[DFT-r2SCAN] V2CrB5 in Cmcm: E_form = -0.69 eV atom⁻¹